Simulation summary

According to rVV10, Mo₃TeS₈ (R-3m) (remark: doubtful: the cell and its end members may not have kept one structure) has a ΔH_mix relative to TeS₂ (R-3m) and MoS₂ (R-3m) of 144.5 meV/atom.